Simulation summary

Calculations on NaInH4 (space group Cmcm) with r2SCAN+D3(BJ) yield a frequency of the lowest Γ-point optical mode (negative values denote imaginary frequencies) of 25.43 cm^-1, a direction-averaged optical dielectric constant of 3.063 and a long-wavelength index of refraction (isotropic average) of 1.750. With DFT (PBEsol), we obtain for VNb₃C₂N₂ (space group P3m1) a frequency of the lowest Γ-point optical mode (negative values denote imaginary frequencies) of 114.7 cm^-1, a phonon-limited in-plane resistivity ρ_ab at room temperature of 21.61 μΩ-cm, a phonon-limited resistivity along the c axis at room temperature of 54.07 μΩ-cm, a total EPC strength λ of 0.431 and an electron mean free path at room temperature of 4.474 nm.